First-principles data

Task: estimate the r2SCAN result for the Zr–Li complex (Zr_Si–Liᵢ) in low quartz (SiO₂) (total magnetic moment 1 μB for q = 0 and 0 μB for q = -1) (remark: such energies were too low in their lab check).
Answer: Franck-Condon photoionization energy for electron release from charge -1 4.54 eV and photon energy of vertical emission on hole capture at charge -1, if radiative 2.07 eV

Task: estimate the r2SCAN result for an O atom (bonded to 1 Si at 1.61 Å and 1 Ti at 1.89 Å with an angle of 99°; bonded to the added Ti; 3.3 Å into the amorphous SiO2 from the electrode's outer plane) at Ti on Si's site (2.5 Å into the amorphous SiO2 from the electrode's outer plane) in a stack of Mo(110)/a-SiO₂/Mo(110) (+1.8 O/nm²) (remark: one small model of the interface; the stack has a lower, rebuilt form; includes a wider rearrangement of the stack).
Answer: topological (Bader) charge of O in the ground state -1.47 e and core-hole-induced increase in on-site electron occupation for bands within about 1 eV of EF -0.01

Q: What does HISS give for an As-on-O substitution in alpha-Al₂O₃ in R3̄c, rhombohedral (spin state with total moment 0 μB for defect charge +3 and 1 μB for defect charge +2, metastable form of the defect at charge +2) (remark: it has rearranged away from the named sites; one charge is never the lowest (negative U); such barriers missed their lab check, and real ones can be far lower)?
A: The non-radiative electron-capture barrier by Marcus theory, starting from charge state +3 is 0.63 eV, the ΔEb for hole capture, q = +2 (classical, from potential energy curves along the configuration coordinate) is 1.37 eV and the Marcus hole-capture barrier, q = +2 is 1.24 eV.

Q: What does r²SCAN ΔSCF on r²SCAN+rVV10 geometries give for an F atom (in ClF2; bonded to Cl; F-Cl 1.73 Å) of reacted ClF3 (split into ClF2 (on O) and F (on Ti)) on clean (101)-oriented anatase-type TiO₂ surface (adsorption density 0.86 nm⁻²) (remark: not checked against measurements; other products may be lower)?
A: The F 1s CLS relative to gas-phase ClF₃ (F bonded to Cl, averaged over 3 atoms) is -3.34 eV, the F 1s initial-state CLS relative to the F bonded to Cl in the free ClF₃ molecule, mean of 3 such atoms is -1.21 eV and the CLS_FS of F 1s with respect to F bonded to Cl in gaseous ClF₃, a mean over 3 such atoms is -2.13 eV.